Q: What does vdW-DF3-opt1 give for AlClIBr in P1?
A: The E_mix (ref. AlClBr2 and AlClI2, both P1) is 7.492 meV atom⁻¹.